Relaxed structures from a DFT study of a single Al adatom on Al(111) with Au in a quarter of its top layer

They can include metastable forms and reference structures, such as a clean host or a free molecule. Learned potentials proposed many of the starting structures, and made any amorphous part.

A clean slab (Al60Au4), relaxed in r2SCAN+rVV10 with the first 32 atoms held:
64
Lattice="11.284 0 0 5.642 9.7722 0 0 0 22.4" pbc="T T F"
Al 1.411 0.814 2
Al 4.232 0.814 2
Al 7.053 0.814 2
Al 9.874 0.814 2
Al 2.821 3.257 2
Al 5.642 3.257 2
Al 8.463 3.257 2
Al 11.284 3.257 2
Al 4.232 5.701 2
Al 7.053 5.701 2
Al 9.874 5.701 2
Al 12.695 5.701 2
Al 5.642 8.144 2
Al 8.463 8.144 2
Al 11.284 8.144 2
Al 14.105 8.144 2
Al 2.821 1.629 4.303
Al 5.642 1.629 4.303
Al 8.463 1.629 4.303
Al 11.284 1.629 4.303
Al 4.232 4.072 4.303
Al 7.053 4.072 4.303
Al 9.874 4.072 4.303
Al 12.695 4.072 4.303
Al 5.642 6.515 4.303
Al 8.463 6.515 4.303
Al 11.284 6.515 4.303
Al 14.105 6.515 4.303
Al 7.053 8.958 4.303
Al 9.874 8.958 4.303
Al 12.695 8.958 4.303
Al 15.515 8.958 4.303
Al 4.231 2.443 6.557
Al 9.873 2.443 6.557
Al 7.053 2.451 6.575
Al 12.695 2.451 6.575
Al 5.648 4.883 6.575
Al 8.457 4.883 6.575
Al 11.29 4.883 6.575
Al 14.099 4.883 6.575
Al 7.053 7.329 6.557
Al 9.874 7.337 6.575
Al 12.695 7.329 6.557
Al 15.516 7.337 6.575
Al 8.469 9.769 6.575
Al 11.278 9.769 6.575
Al 14.111 9.769 6.575
Al 16.92 9.769 6.575
Au 1.411 0.814 8.818
Au 7.053 0.814 8.818
Au 4.232 5.701 8.818
Au 9.874 5.701 8.818
Al 4.231 0.823 8.889
Al 9.873 0.823 8.889
Al 2.829 3.253 8.889
Al 5.634 3.253 8.889
Al 8.471 3.253 8.889
Al 11.276 3.253 8.889
Al 7.053 5.709 8.889
Al 12.695 5.709 8.889
Al 5.65 8.139 8.889
Al 8.455 8.139 8.889
Al 11.292 8.139 8.889
Al 14.097 8.139 8.889

A clean slab (Al60Au4), relaxed in PBEsol with the first 32 atoms held:
64
Lattice="11.3542 0 0 5.6771 9.833 0 0 0 22.5393" pbc="T T F"
Al 1.419 0.819 2.012
Al 4.258 0.819 2.012
Al 7.096 0.819 2.012
Al 9.935 0.819 2.012
Al 2.839 3.278 2.012
Al 5.677 3.278 2.012
Al 8.516 3.278 2.012
Al 11.354 3.278 2.012
Al 4.258 5.736 2.012
Al 7.096 5.736 2.012
Al 9.935 5.736 2.012
Al 12.774 5.736 2.012
Al 5.677 8.194 2.012
Al 8.516 8.194 2.012
Al 11.354 8.194 2.012
Al 14.193 8.194 2.012
Al 2.838 1.639 4.33
Al 5.677 1.639 4.33
Al 8.516 1.639 4.33
Al 11.354 1.639 4.33
Al 4.258 4.097 4.33
Al 7.096 4.097 4.33
Al 9.935 4.097 4.33
Al 12.774 4.097 4.33
Al 5.677 6.555 4.33
Al 8.516 6.555 4.33
Al 11.354 6.555 4.33
Al 14.193 6.555 4.33
Al 7.096 9.014 4.33
Al 9.935 9.014 4.33
Al 12.774 9.014 4.33
Al 15.612 9.014 4.33
Al 4.258 2.458 6.585
Al 7.096 2.468 6.605
Al 9.935 2.458 6.585
Al 12.774 2.468 6.605
Al 5.686 4.912 6.605
Al 8.507 4.912 6.605
Al 11.363 4.912 6.605
Al 14.184 4.912 6.605
Al 7.096 7.375 6.585
Al 9.935 7.385 6.605
Al 12.774 7.375 6.585
Al 15.612 7.385 6.605
Al 8.524 9.828 6.605
Al 11.346 9.828 6.605
Al 14.201 9.828 6.605
Al 17.023 9.828 6.605
Au 1.419 0.819 8.814
Au 7.096 0.819 8.814
Au 4.258 5.736 8.814
Au 9.935 5.736 8.814
Al 4.258 0.831 8.921
Al 9.935 0.831 8.921
Al 2.848 3.272 8.921
Al 5.667 3.272 8.921
Al 8.525 3.272 8.921
Al 11.344 3.272 8.921
Al 7.096 5.747 8.921
Al 12.774 5.747 8.921
Al 5.687 8.189 8.921
Al 8.506 8.189 8.921
Al 11.364 8.189 8.921
Al 14.183 8.189 8.921

A clean slab (Al60Au4), relaxed in RPBE with the first 32 atoms held:
64
Lattice="11.4993 0 0 5.7497 9.9587 0 0 0 22.8274" pbc="T T F"
Al 1.437 0.83 2.038
Al 4.312 0.83 2.038
Al 7.187 0.83 2.038
Al 10.062 0.83 2.038
Al 2.875 3.32 2.038
Al 5.75 3.32 2.038
Al 8.625 3.32 2.038
Al 11.499 3.32 2.038
Al 4.312 5.809 2.038
Al 7.187 5.809 2.038
Al 10.062 5.809 2.038
Al 12.937 5.809 2.038
Al 5.75 8.299 2.038
Al 8.624 8.299 2.038
Al 11.499 8.299 2.038
Al 14.374 8.299 2.038
Al 2.875 1.66 4.385
Al 5.75 1.66 4.385
Al 8.625 1.66 4.385
Al 11.499 1.66 4.385
Al 4.312 4.149 4.385
Al 7.187 4.149 4.385
Al 10.062 4.149 4.385
Al 12.937 4.149 4.385
Al 5.75 6.639 4.385
Al 8.624 6.639 4.385
Al 11.499 6.639 4.385
Al 14.374 6.639 4.385
Al 7.187 9.129 4.385
Al 10.062 9.129 4.385
Al 12.937 9.129 4.385
Al 15.812 9.129 4.385
Al 4.312 2.49 6.672
Al 7.187 2.495 6.684
Al 10.062 2.49 6.672
Al 12.937 2.495 6.684
Al 5.754 4.977 6.684
Al 8.62 4.977 6.684
Al 11.504 4.977 6.684
Al 14.37 4.977 6.684
Al 7.187 7.469 6.672
Al 10.062 7.474 6.684
Al 12.937 7.469 6.672
Al 15.812 7.474 6.684
Al 8.629 9.956 6.684
Al 11.495 9.956 6.684
Al 14.378 9.956 6.684
Al 17.245 9.956 6.684
Au 1.437 0.83 9.013
Al 4.312 0.841 9.028
Au 7.187 0.83 9.013
Al 10.062 0.841 9.028
Al 2.884 3.314 9.028
Al 5.74 3.314 9.028
Al 8.634 3.314 9.028
Al 11.49 3.314 9.028
Au 4.312 5.809 9.013
Al 7.187 5.82 9.028
Au 10.062 5.809 9.013
Al 12.937 5.82 9.028
Al 5.759 8.294 9.028
Al 8.615 8.294 9.028
Al 11.509 8.294 9.028
Al 14.365 8.294 9.028
